Compound; Case; Method; Remark; Result
clean Si(001)-2×1, strained by +3.0% in its plane; reaction SiH2Cl2(g) → SiHCl2* + H* (dissociative adsorption) at the two atoms of one dimer (bare Si and bare Si), 2.51 nm² cell; transition-state theory on HSE06-D3(BJ)//r2SCAN+rVV10; r2SCAN+rVV10 missed its lab check on barriers; "log₁₀ of the rate of crossing the barrier from the gas, per free site, in s⁻¹, at p = 1 Torr and T = 400 °C 3.8; log₁₀ of the rate of crossing the barrier from the gas, per free site, in s⁻¹, at p = 1 Torr and T = 600 °C 3.3; log₁₀ of the rate of crossing the barrier from the gas, per free site, in s⁻¹, at p = 1 Torr and T = 800 °C 3.0; log₁₀ of the rate of crossing the barrier from the gas, per free site, in s⁻¹, at p = 1 Torr and T = 1000 °C 2.8; log10(k/s⁻¹) from the adsorbed state at 400 °C 10.4; log10(k/s⁻¹) from the adsorbed state at 600 °C 10.7"
amorphous SiO2 with 4.1 OH per nm²; etch step (*O)2Si(OH)2 + HCl(g) → (*O)2SiCl(OH) + H2O(g) (HCl replacing OH), at a site where one Si atom starts bonded to O at 1.60, O at 1.63, O at 1.64, O at 1.64 Å, 1.45 nm² cell; transition-state theory on RPBE//r2SCAN+rVV10; "r2SCAN+rVV10 missed its lab check on barriers; one patch of a glass that a learned potential made; one site of one small amorphous model; the surface is metastable, as it has a lower form"; "log10 of the rate per vacant site in s⁻¹ for barrier crossing from the gas phase, 1 Torr and 25 °C -19.2; log10 of the rate per vacant site in s⁻¹ for barrier crossing from the gas phase, 1 Torr and 250 °C -9.9; log10 of the rate per vacant site in s⁻¹ for barrier crossing from the gas phase, 1 Torr and 600 °C -4.9"
otherwise hydrogen-covered silicon (110) surface; "reaction Ge2H6(g) → GeH3* + GeH3* (dissociative adsorption; GeH3 goes to the Si atom and GeH3 to the Ge atom) at two bonded surface atoms (bare Si and bare Ge), 1.25 nm² slab cell"; transition-state theory on HSE06-D3(BJ)//r2SCAN+rVV10 with a ωB97M-V cluster correction; r2SCAN+rVV10 missed its lab check on barriers; "log₁₀ of the rate of crossing the barrier from the gas, per free site, in s⁻¹, at p = 1 Torr and T = 400 °C 0.1; log₁₀ of the rate of crossing the barrier from the gas, per free site, in s⁻¹, at p = 1 Torr and T = 600 °C 0.5; log₁₀ of the rate of crossing the barrier from the gas, per free site, in s⁻¹, at p = 1 Torr and T = 800 °C 0.8; log₁₀ of the rate of crossing the barrier from the gas, per free site, in s⁻¹, at p = 1 Torr and T = 1000 °C 1.0; log10(k/s⁻¹) from the adsorbed state at 400 °C 7.4; log10(k/s⁻¹) from the adsorbed state at 600 °C 8.5"